Simulation summary

Within Boltzmann equation in r²SCAN, La4O4Se2S in Amm2 is found to have an off-diagonal share of the lattice thermal conductivity at room temperature from r2SCAN Boltzmann transport of 5.82 %, a κph anisotropy ratio (max/min, 300 K, r2SCAN-BTE) of 2.60, a lattice thermal conductivity along the least conductive direction at room temperature (BTE, r2SCAN) of 2.16 W/(m K), an average frequency-normalised phonon broadening at room temperature at the r2SCAN level of 2.1 % and a κl,avg at room temperature (r²SCAN) of 3.92 W/(m K).
Within linear response in r²SCAN, CdRuSc2 in P4/mmm is found to have an electron-phonon coupling constant of 0.28.